## GaAlIn3P3As2 (space group Cm)
GGA-PBEsol results
CBM effective mass: 0.06 m₀

## Sn2Pb5S4Se3 (space group C2), Pb_i (q = 0), 28-site supercell, all Δμ = 0 relative to the elemental phases
optB88-vdW results
remark: doubtful: it includes the strain energy of another functional's geometry
formation energy E_f: 3.83 eV

## Zn5MgS2Se3Te (space group Pm)
MACE-MPA-0 (machine-learned potential) results
bulk modulus: 51 GPa

## Ga2OSTe (space group Imm2), I_Te (site 2 of 2), 1/6 substitution
PET-OMat-S (machine-learned potential) results
substitutional energy: 0.23 eV

## hafnium ditelluride (space group Fd-3m)
r2SCAN meta-GGA results
volume: 32.0 Å^3/atom

## SnGe2O6 (space group C2/c), Bi_Sn, 1/4 substitution
revPBE+D3 results
remark: doubtful: it includes the strain energy of another functional's geometry
substitutional energy: 2.05 eV

## rock salt vanadium monocarbide
r2SCAN meta-GGA results
heat of formation: -0.59 eV atom⁻¹
observed: formation enthalpy = -24.1 kcal/mol, or -0.523 eV/atom (cubic face-centered)

## Sn2LiAs2 (space group R-3m), (11-20) surface plane, t_film = 6.0 Å
r2SCAN meta-GGA results
DOS near E_F (about ±0.2 eV): 0.220 states/eV per atom

## ruthenium oxide (space group P4_2/mnm)
GGA-PBE results
DOS near E_F (about ±0.4 eV): 0.641 states/eV per atom

## Ge2SiC (space group P3m1)
GGA-PBE results
DOS near E_F (about ±0.4 eV): 0.192 states/eV per atom

## Si3GeSn2 (space group Imm2)
revPBE results
theoretical band-gap energy: 0.21 eV

## Bi3Sb (space group Cm), (010) surface, 6.8 Å film
GGA-PBEsol results
remark: doubtful: it includes the strain energy of another functional's geometry
specific surface energy: 0.46 J m-2

## CoRuAl2 (space group P4/mmm), (110) surface, 6.2 Å film
PW91 results
WF: 4.65 eV

## Ni2LaGe2 (space group I4/mmm), (100) surface plane, t_film = 8.3 Å
GGA-PBEsol results
specific surface energy: 1.41 J m-2

## Ni2Pd (space group I4/mmm)
GGA-PBE results
remark: without LO-TO splitting
highest-frequency Γ mode without LO–TO splitting: 241 cm⁻¹

## Lu4Ag2LiCuS8 (space group Cm)
mBJ results
remark: doubtful
CBM effective mass: 1.02 m₀

## Sc3GaInN5 (space group Fmm2)
LDA (VWN) results
theoretical band-gap energy: 0.41 eV

## Al4Sr (space group I4/mmm), Zn_Al (4-fold site), 1/20 substitution
WC results
DOS near E_F (about ±0.4 eV): 0.275 states/eV per atom

## antifluorite lithium telluride, (111) surface plane, t_film = 11.3 Å
GGA-PBE results
average nearest-neighbour interatomic distance: 2.779 Å
film thickness (nucleus to nucleus): 8.889 Å
minimum atomic pair distance r_min: 2.737 Å

## ordered Ga0.8Al0.2P (space group R3m), Sn_Ga (site 4 of 4), 25% Sn-doped
GGA-PBEsol results
remark: doubtful
net magnetic moment of the simulation cell (spin only): 0.379 μ_B
maximum site-projected spin moment: 0.058 μ_B

## K2CsCl3 (space group C2/m)
DFT-LDA results
ρ: 3.243 g/cm^3
average nearest-neighbour interatomic distance: 3.192 Å
lattice parameter a: 10.79 Å
lattice parameter b: 7.564 Å
lattice constant c: 8.401 Å
conventional-cell β: 108.6 degrees

## ordered Si0.25Ge0.75O2 (space group C2)
MACE-MPA-0 (machine-learned potential) results
heat of formation: -2.08 eV atom⁻¹

## Pt2Si (space group P-62m)
r2SCAN+rVV10 results
theoretical band-gap energy: 0.00 eV

## GaAlAg2As2I2 (space group C2), (100) surface plane, t_film = 15.3 Å
SevenNet-l3i5 (machine-learned potential) results
specific surface energy: 0.31 J m-2